Simulation summary

When Pt at an interstitial site in quartz (silicon(IV) oxide) in P3221 (in its lowest form at each charge) is calculated with HSE (remark: energies and stresses disagree on it; not checked against measurements), the pressure coefficient of the transition level's height above the valence band (+2/+1) is 46 meV/GPa and the pressure coefficient of the transition level's depth below the conduction band (+2/+1) is 59 meV/GPa.